First-principles data

Calculations on ordered Ge0.25Si0.75O2 (#10) (+1% biaxial strain in the (001) plane) with DFT (PBEsol) yield a CBM effective mass of 0.44 mₑ.
Calculations on ScInAl2O6 (#8) with DFT (PBE) yield a CBM effective mass of 0.39 mₑ.
Calculations on Na3CuO3 (#136) (+1.5% biaxial strain in the (110) plane, other dimensions held) with DFT (PBEsol) (remark: doubtful) yield a CBM effective mass of 2.79 mₑ.
Calculations on ScTaO4 (P-4m2) (on the lattice of YTaO4) with revPBE (remark: doubtful) yield a CBM effective mass of 0.70 mₑ.
With GFN1-xTB (tight binding), we obtain for 15R-carborundum (#160) (+0.5% uniaxial strain along [0001]) a CBM effective mass of 0.55 mₑ. In the lab, unstrained SiC (15R, R3m) shows an electron mass of 1 m_e.
Calculations on Zn6S3SeTe2 (Pmm2) with DFT-LDA yield a CBM effective mass of 0.12 mₑ.
Calculations on BaSr2Ti3O9 (#164) (+1% biaxial strain in the (0001) plane) with r2SCAN meta-GGA (remark: doubtful: the result may have an error that comes from the set-up or the analysis) yield a CBM effective mass of 0.62 mₑ.
With DFT (PBEsol), we obtain for ordered PbHf0.5Zr0.5O3 (#123) (remark: doubtful) a CBM effective mass of 0.27 mₑ.
Calculations on ZnBi2PbO6 (#146) with DFT (PBEsol) yield a CBM effective mass of 2.54 mₑ.
Calculations on HfZr2SiO8 (#82) with mBJ (remark: doubtful) yield a CBM effective mass of 4.38 mₑ.
Calculations on PbZnI4 (#156) with PBEsol+D3 yield a CBM effective mass of 0.40 mₑ.
Calculations on ordered BaZr0.5Ti0.5O3 (#123) (+3% biaxial strain in the (100) plane) with DFT-LDA yield a CBM effective mass of 0.60 mₑ.
Calculations on WMoS2Se2 (P-6m2) with GFN1-xTB (tight binding) (remark: doubtful: it relaxed to a cell whose proportions differ from the given one's by over 8%) yield a CBM effective mass of 0.83 mₑ.
Calculations on α-tungstia (#130) (+3.6% biaxial strain in the (001) plane) with WC (remark: doubtful) yield a CBM effective mass of 0.23 mₑ. As measured, unstrained WO3 (P21/c) has an electron mass of 0.9 m_e (298 K, approximate value).
Calculations on ordered K0.5Li0.5NbO3 (#160) (-1.6% biaxial strain in the (0001) plane) with DFT (PBEsol) yield a CBM effective mass of 1.93 mₑ.
Calculations on GaAlO3 (#160) (+0.8% biaxial strain in the (11-20) plane) with WC yield a CBM effective mass of 0.28 mₑ.
Calculations on NaLiNb2O6 (R3) (+1.6% biaxial strain in the (11-20) plane) with revPBE yield a CBM effective mass of 1.09 mₑ.
Calculations on MgB2ZrO6 (#148) (-2.25% biaxial strain in the (0001) plane, other dimensions held) with DFT (PBE) (remark: doubtful) yield a CBM effective mass of 2.83 mₑ.
Calculations on Sn4S5Se3 (P3m1) (+3% biaxial strain in the (0001) plane) with PBE+D3(BJ) yield a CBM effective mass of 0.34 mₑ.
Calculations on CdSc2Te4 (#82) with DFT (PBE) yield a CBM effective mass of 0.53 mₑ.
Calculations on ordered Cd0.5Zn0.5S0.5Se0.5 (#156) (-2% biaxial strain in the (0001) plane) with DFT (PBE) yield a CBM effective mass of 0.11 mₑ.
With PBEsol+D3(BJ)+SOC, we obtain for ordered BeI1.25Br0.75 (#1) a CBM effective mass of 0.89 mₑ.
Calculations on rhombohedral K2Sn2O3 (#166) with DFT (PBEsol) yield a CBM effective mass of 0.30 mₑ.
With GLLB-SC, we obtain for a free-standing 2D crystal of BiSbTe3 a CBM effective mass of 0.11 mₑ.